DFT results

the gas-phase dissociative electron attachment e⁻ + LaH2(OH) → LaH(OH) + H⁻ / r2SCAN-D4//ωB97X-D3(BJ) (remark: not checked against measurements) / thermodynamic threshold (T = 0 K) 2.07 eV